[LDA] SnGeAs2 (I-42d, #122): formation energy = 0.18 eV/atom
[PBEsol] ZnGePAs (Cc, #9): formation energy = -0.17 eV/atom
[r²SCAN] TlBaO6I (P312, #149): formation energy = -1.23 eV/atom
[r²SCAN] chalcopyrite CdGeP2 (I-42d): formation energy = -0.17 eV/atom; vs experiment: formation enthalpy = -97.2 kJ/mol, or -0.252 eV/atom
[BEEF-vdW] CoFeWSi (F-43m, #216): formation energy = -0.09 eV/atom
[LDA] CaC2-type barium peroxide: formation energy = -2.25 eV/atom; vs experiment: formation enthalpy = -629.7 kJ/mol (298 K)
[PET-OMAD-S (machine-learned potential)] PdY3Ba (Pm-3m, #221): formation energy = -0.19 eV/atom
[WC] Al4YZn (P-3m1, #164) (remark: doubtful: it includes the strain energy of another functional's geometry): formation energy = -0.17 eV/atom